We ran r2SCAN on Ni substituting for Si in Sc5Si3 (space group P63/mcm) (1 in 12) and found that its unit-cell parameter a is 7.873 Å, its c lattice constant is 5.822 Å, its mean dopant–neighbour distance over the 11 closest atoms is 2.923 Å and its ΔV<sub>atom</sub>/V<sub>atom</sub> is -0.331 %. When YAlSi (space group P31m) is calculated with r2SCAN, the unit-cell parameter a is 7.006 Å and the c lattice constant is 4.126 Å. We ran r2SCAN on Ga<sub>4</sub>SrO<sub>7</sub> (space group Pmn2<sub>1</sub>) and found that its unit-cell parameter a is 13.11 Å, its lattice parameter b is 5.219 Å and its c lattice constant is 4.960 Å. We ran r2SCAN on AlZnAu<sub>2</sub>Mg (space group P3m1) and found that its unit-cell parameter a is 4.453 Å, its c lattice constant is 5.225 Å, its density is 9.451 g/cm3, its nearest-neighbor distance averaged over all atoms is 2.556 Å and its minimum nearest-neighbour distance is 2.513 Å. When Rb3MgH5 (space group I4/mcm) is calculated with HSE06, the unit-cell parameter a is 7.937 Å and the c lattice constant is 12.32 Å. We ran r²SCAN+D3(BJ) on Bi substituting for Sn (site 1 of 2) in Sn2GeSSe5 (space group P3m1) (1 in 8) and found that its unit-cell parameter a is 3.742 Å, its c lattice constant is 18.48 Å, its mean dopant–neighbour distance over the 6 closest atoms is 2.796 Å and its ΔV<sub>atom</sub>/V<sub>atom</sub> is 0.715 %. When a selenium atom occupying a magnesium lattice site (Se<sub>Mg</sub>) in Mg<sub>2</sub>C (space group Fm-3m) (1 in 32) is calculated with r2SCAN, the unit-cell parameter a is 5.468 Å and the ΔV<sub>atom</sub>/V<sub>atom</sub> is 2.480 %. When a gold atom occupying a platinum lattice site (Au<sub>Pt</sub>) (site 3 of 3) in Pt<sub>5</sub>V<sub>4</sub>Nb (space group P4/mmm) (10% Au) is calculated with r2SCAN, the unit-cell parameter a is 2.709 Å, the c lattice constant is 19.80 Å, the mean dopant–neighbour distance over the 12 closest atoms is 2.754 Å and the ΔV<sub>atom</sub>/V<sub>atom</sub> is 0.724 %.